Computed values

ZnMn2CrO6 (space group R3) by vdW-DF-cx (remark: doubtful: the average over energy may be far from the value at the Fermi level itself, and can even change the other way) => electronic density of states near the Fermi level (within about 0.2 eV) 0.261 states/eV per atom, spin polarization near the Fermi level 94.21 %
HfSTe (space group R-3m), at 4 GPa by r2SCAN+rVV10 => atomic volume 24.3 A^3/atom